Fe3Zn in Fm-3m; r2SCAN meta-GGA (remark: doubtful: the cell is unstable against strain in DFT); bulk modulus B_0 158 GPa
FeNi₆ in R3̄m, #166; MACE-MPA-0 (machine-learned potential); bulk modulus B_0 200 GPa
Nb₂Ir₂In in P4/mbm, #127; MACE-MPA-0 (machine-learned potential); bulk modulus B_0 167 GPa
Y₂AgZn₄Ga₃ in P4̄m2, #115; DFT (PBEsol); bulk modulus B_0 90 GPa
ZrNbPt12Sb2 in I4/mmm; PET-OMat-S (machine-learned potential); bulk modulus B_0 185 GPa
Cr₃Fe₅ in Cmmm, #65; MEAM (force field); bulk modulus B_0 177 GPa
TaW₂Rh in Fm3̄m, #225; PET-OMat-S (machine-learned potential); bulk modulus B_0 230 GPa
KIrSe2 in R-3m; optB88-vdW; bulk modulus B_0 62 GPa
Cu₂In₂SSe₃ in P1, #1; PET-OMat-S+D3(BJ) (machine-learned potential); bulk modulus B_0 63 GPa
KO₂Cl in Cmcm, #63; DFT (PBEsol); bulk modulus B_0 21 GPa
MgCd₄S₂Se₃ in R3m, #160; PET-OMat-S (machine-learned potential); bulk modulus B_0 48 GPa
Cu₂ZnSiSSe₃ in P1, #1; PET-MAD-S 1.6 (machine-learned potential); bulk modulus B_0 69 GPa